a Ga dangling bond (backed by three As) near the interface of Al2O3 on In0.5Ga0.5As(110) (0.8 Å into the In0.5Ga0.5As from interface 2, the lower (110) face of In0.5Ga0.5As against Al2O3, total charge +1, reaction: Ga-H + H in a bond of the channel → bare Ga + H2) was studied in r2SCAN (remark: one path at one site in one model; the bonds that change differ from those named; not checked against measurements), where its forward barrier equals 0.85 eV, its reverse barrier equals 1.12 eV and its reaction energy (final less initial state) equals -0.26 eV. Within ωB97X-D3(BJ), the transition state of the gas-phase oxidative addition Rh(C2H4)(acac) + H2S → RhH(C2H4)(acac)(SH) (singlet path; acac: acetylacetonate) is found to have a magnitude of the imaginary frequency of 508 cm-1 and a total Hirshfeld charge on the first reactant's atoms of 0.14 e. Within PBEsol ΔSCF on r2SCAN geometries, the magnesium–tantalum complex (Mg_Hf–Ta_Hf) in HZO (HfZrO4) (No. 7) (polar orthorhombic phase, Hf and Zr in alternate (001) planes, charge -1, atom: O with 1 Ta at 1.87 Å, 1 Zr at 2.22 Å and 1 Mg at 2.28 Å, 1.9 Å from the defect) (remark: such values missed their lab check) is found to have a core-level O 1s binding-energy shift (relative to the same site in the perfect crystal) of 0.09 eV and a core-level O 1s binding-energy shift (relative to the mean over O's sites in the perfect crystal) of -0.14 eV. Scandium at the indium position in cubic indium sesquioxide (indium site of C2 point symmetry, charge q = +2, scattering from mobile carriers omitted, [defect] = 1 × 10²⁶ m⁻³) was studied in r2SCAN + T-matrix and Boltzmann transport (remark: this method missed its lab check on dopants that give free carriers; the defect's scattering is probably a little low), where its lattice thermal conductivity at 300 K (free paths limited by boundaries to 20 nm) equals 3.38 W/(m K), its lattice thermal conductivity at 300 K (free paths limited by boundaries to 100 nm) equals 5.53 W/(m K) and its lattice thermal conductivity at 300 K (free paths limited by boundaries to 1000 nm) equals 9.32 W/(m K). Within r2SCAN+rVV10, Al/V co-doped orthorhombic Pbcn HfO2 with 9.38% Al and 9.38% V on the cation sites (relaxed lattice parameters and positions (zero stress), one Hf26Al3V3O64 SQS, no configurational averaging) (remark: not checked against measurements) is found to have an energy relative to the polar Pca21 phase of -12.3 meV per formula unit. CoYGe2 (No. 63) ((111)-oriented single crystal, current in the (111) plane at 90° to [10-1], completely diffuse boundary scattering at the surfaces) was studied in r2SCAN + a Boltzmann size-effect model (remark: not checked against measurements; its bulk resistivity comes from a calculation that missed its lab check), where its square-wire resistivity at 295 K (5 nm wide) equals 161 μΩ cm, its square-wire resistivity at 295 K (10 nm wide) equals 106 μΩ cm and its square-wire resistivity at 295 K (20 nm wide) equals 79.4 μΩ cm. The etch step (*O)2Si(OH)2 + HF(g) + NH3(g) → (*O)SiF(OH)2 + *OH + NH3(g) (HF breaking the Si-O back bond, with NH3 as the proton's relay) on amorphous SiO2 with 4.1 OH per nm² (at a site where one Si atom starts bonded to O at 1.60, O at 1.63, O at 1.64, O at 1.64 Å, 1.45 nm² cell) was studied in RPBE//r2SCAN+rVV10 (remark: not checked against measurements; one patch of a glass that a learned potential made; one site of one small amorphous model; the surface is metastable, as it has a lower form), where its reaction energy (from the separated reactants to the separated products) equals -0.18 eV, its reaction energy (from the separated reactants to the separated products, at the best site found) equals -0.79 eV and its reaction energy (from the separated reactants to the adsorbed products, before desorption) equals -0.50 eV. A recoiling N atom in BN (hexagonal BN structure, bonded to 3 B, 192-atom cell at 0 K, at r2SCAN+rVV10's lattice, kicked along [0.16 -1 0.84 0.47], 60° from pointing at a bonded neighbour, on a line that passes 1.0 Å from the N atom 4.2 Å ahead) was studied in r2SCAN molecular dynamics (remark: not checked against measurements), where its energy stored in the relaxed damage (after a recoil of 24.8 eV) equals 10.91 eV. Within HSE06, interstitial hydrogen near the interfaces of a Hf0.5Zr0.5O2/SiO2 bilayer dielectric on Si(001) (interface 2, first SiO2/Hf0.5Zr0.5O2 contact, site 0.6 Å inside a-SiO2, coordinated by 1 O at q = +1, by 1 Hf at q = -1) (remark: one site in one model; the H stays a proton, with its electrons on the stack's own atoms; this method missed its lab check) is found to have an isotropic Zr-91 hyperfine coupling of the atom with the most spin (charge state 0) of -124.6 MHz. Within DD-PBE0 on HSE06 geometries, the indium–lithium complex (In_Hf–Li_i) in monoclinic hafnium dioxide (charge +1, spin 1/2, about C1 symmetry, nucleus: Hf with 7 O at 2.07 to 2.19 Å, 2.16 Å from the atom with the most spin) (remark: the isotropic part lacks core polarization) is found to have an isotropic ¹⁷⁷Hf hyperfine coupling a of -20.0 MHz and an axial ¹⁷⁷Hf hyperfine coupling b (A∥ = a + 2b) of -0.73 MHz. Within ωB97M-V/C-PCM//B3LYP-D4, the aqueous-phase H2O2/NH3 oxidation of the Si–Si bond in a Si(SiH3)2F-SiH3 cluster representing silicon (multi-step oxidation pathway, 3 extra explicit waters, 1 mol L⁻¹ pre-associated etchant) (remark: this method missed its lab check) is found to have a Gibbs energy barrier at 25 °C (largest rise from the reactants or any minimum reached first) of 37.9 kJ/mol and a log10 of the Eyring rate per bond in s⁻¹ (25 °C, 1 mol/L of preassociated etchant) of 6.2. Within r2SCAN+rVV10, a single Mo adatom on Al(111) with Ga in a quarter of its top layer (remark: this method missed its lab check on metal adatoms; functionals disagree on its spin; the added element's arrangement is assumed; one such structure, met by chance) is found to have an adsorption energy from the free atom, once it has entered or rearranged the surface of -3.022 eV.